Computed values

C₃H₇ClFN in P2₁/c, monoclinic by r²SCAN+rVV10 → shear modulus 8.4 GPa, Young's modulus 21.6 GPa, Poisson ratio 0.29, density 1.61 g/cm³, hydrostatic bulk modulus 15.3 GPa, universal anisotropy index 2.0
Hf3PdPt2In2Al in Amm2 by r2SCAN meta-GGA → shear modulus 71.2 GPa, Young's modulus 185 GPa, Poisson ratio 0.30, density 12.8 g/cm³, hydrostatic bulk modulus 152 GPa, universal anisotropy index 0.54
Pd₉Pt₂Zn intermetallic in P4/mmm, tetragonal by r2SCAN meta-GGA → shear modulus 55.7 GPa, Young's modulus 152 GPa, Poisson ratio 0.37, density 13.2 g/cm³, hydrostatic bulk modulus 192 GPa, universal anisotropy index 1.1
strontium tungsten oxide (Sr₂WO₅) in Pnma, orthorhombic by r2SCAN meta-GGA → shear modulus 57.8 GPa, Young's modulus 146 GPa, Poisson ratio 0.26, density 6.66 g/cm³, hydrostatic bulk modulus 102 GPa, universal anisotropy index 0.16
palladium selenide (Pd₂Se) in C2/c, monoclinic by r2SCAN meta-GGA → shear modulus 28.0 GPa, Young's modulus 78.3 GPa, Poisson ratio 0.40, density 9.78 g/cm³, hydrostatic bulk modulus 126 GPa, universal anisotropy index 3.9
Fe₂PdPt₄Cu intermetallic in P4mm, tetragonal by r2SCAN meta-GGA → shear modulus 79.2 GPa, Young's modulus 212 GPa, Poisson ratio 0.34, density 15.6 g/cm³, hydrostatic bulk modulus 218 GPa, universal anisotropy index 0.67
BaPd₃Pt₂ intermetallic in P6/mmm, hexagonal by r2SCAN meta-GGA → shear modulus 46.5 GPa, Young's modulus 124 GPa, Poisson ratio 0.34, density 12 g/cm³, hydrostatic bulk modulus 122 GPa, universal anisotropy index 0.65
Ti₅InGa₃ intermetallic in P6₃/mcm, hexagonal by r2SCAN meta-GGA → shear modulus 56.9 GPa, Young's modulus 147 GPa, Poisson ratio 0.29, density 6.27 g/cm³, hydrostatic bulk modulus 119 GPa, universal anisotropy index 0.57
SnSc₆As₂S₃ in C2/m, monoclinic by r2SCAN meta-GGA → shear modulus 55.1 GPa, Young's modulus 137 GPa, Poisson ratio 0.24, density 4.40 g/cm³, hydrostatic bulk modulus 87.9 GPa, universal anisotropy index 0.56
V₅Cr₄Ga intermetallic in P4/mmm, tetragonal by r2SCAN meta-GGA → shear modulus 59.4 GPa, Young's modulus 154 GPa, Poisson ratio 0.29, density 6.78 g/cm³, hydrostatic bulk modulus 124 GPa, universal anisotropy index 0.73
MgNi₄Al₈ intermetallic in I4/mmm, tetragonal by r2SCAN meta-GGA → shear modulus 76.6 GPa, Young's modulus 192 GPa, Poisson ratio 0.26, density 4.39 g/cm³, hydrostatic bulk modulus 131 GPa, universal anisotropy index 0.23
Ac₂CN₂S₂ in C2/m, monoclinic by r2SCAN meta-GGA → shear modulus 27.5 GPa, Young's modulus 73.0 GPa, Poisson ratio 0.33, density 5.94 g/cm³, hydrostatic bulk modulus 67.6 GPa, universal anisotropy index 0.94
VNiB in Cmcm by r2SCAN meta-GGA → shear modulus 163 GPa, Young's modulus 405 GPa, Poisson ratio 0.24, density 7.04 g/cm³, hydrostatic bulk modulus 262 GPa, universal anisotropy index 0.61
SrCu3Zn in Imma by r2SCAN meta-GGA → shear modulus 25.1 GPa, Young's modulus 66.7 GPa, Poisson ratio 0.33, density 6.05 g/cm³, hydrostatic bulk modulus 64.6 GPa, universal anisotropy index 0.62
Sr2PtSn2 in C2/m by r2SCAN meta-GGA → shear modulus 26.3 GPa, Young's modulus 67.3 GPa, Poisson ratio 0.28, density 7.03 g/cm³, hydrostatic bulk modulus 49.8 GPa, universal anisotropy index 0.40
copper chromium sulfide (Cu₂CrS₄) in P4̄2m, tetragonal by r²SCAN+rVV10 → shear modulus 18.5 GPa, Young's modulus 46.7 GPa, Poisson ratio 0.26, density 3.67 g/cm³, hydrostatic bulk modulus 27.0 GPa, universal anisotropy index 3.7
NiRhSi4 in R-3m by r2SCAN meta-GGA → shear modulus 51.2 GPa, Young's modulus 140 GPa, Poisson ratio 0.36, density 5.43 g/cm³, hydrostatic bulk modulus 172 GPa, universal anisotropy index 1.2
Cu₃Al intermetallic in P4/mmm, tetragonal by r2SCAN meta-GGA → shear modulus 44.3 GPa, Young's modulus 121 GPa, Poisson ratio 0.37, density 7.48 g/cm³, hydrostatic bulk modulus 152 GPa, universal anisotropy index 9.1 [expt.: Cu3Al (bcc, Im-3m): Young's modulus = 81.4 GPa (polycrystal, 873 K)]
YMg14Ti in Pm by r2SCAN meta-GGA → shear modulus 19.8 GPa, Young's modulus 51.0 GPa, Poisson ratio 0.29, density 2.16 g/cm³, hydrostatic bulk modulus 40.4 GPa, universal anisotropy index 4.3
Pd₂O₂F₃ in C2/c, monoclinic by r2SCAN meta-GGA → shear modulus 44.1 GPa, Young's modulus 118 GPa, Poisson ratio 0.33, density 6.30 g/cm³, hydrostatic bulk modulus 116 GPa, universal anisotropy index 1.1
Cs2PtSb2 in Cmcm by r²SCAN+rVV10 → shear modulus 8.2 GPa, Young's modulus 21.4 GPa, Poisson ratio 0.31, density 6.10 g/cm³, hydrostatic bulk modulus 17.9 GPa, universal anisotropy index 0.77
Ca2Pt2Al in C2/c by r2SCAN meta-GGA → shear modulus 38.9 GPa, Young's modulus 101 GPa, Poisson ratio 0.30, density 7.75 g/cm³, hydrostatic bulk modulus 82.4 GPa, universal anisotropy index 0.29
La5Pd2Al in I4/mcm by r2SCAN meta-GGA → shear modulus 13.6 GPa, Young's modulus 37.1 GPa, Poisson ratio 0.37, density 6.68 g/cm³, hydrostatic bulk modulus 46.5 GPa, universal anisotropy index 0.14
Sc4Pt2Ga5 in P2/m by r2SCAN meta-GGA → shear modulus 49.3 GPa, Young's modulus 126 GPa, Poisson ratio 0.28, density 7.59 g/cm³, hydrostatic bulk modulus 92.1 GPa, universal anisotropy index 0.40